* Si2GeP3, 2D sheet: PET-OMAD-S (machine-learned potential) energy of mixing from GeP and SiP as such sheets 5.746 meV/atom
* SiGe5P6, 2D sheet: PBEsol (remark: doubtful: it includes the strain energy of another functional's geometry) energy of mixing from GeP and SiP as such sheets 1.242 meV/atom